{"formula": "La3Pt2", "sg": "R-3", "xc": "DFT-r2SCAN", "formation enthalpy [eV per atom]": -1.05}